Calculated properties

Task: estimate the GGA-PBE result for a (100) slab of rutile SnO2 (12.1 Å film).
Answer: surface energy 1.08 J/m2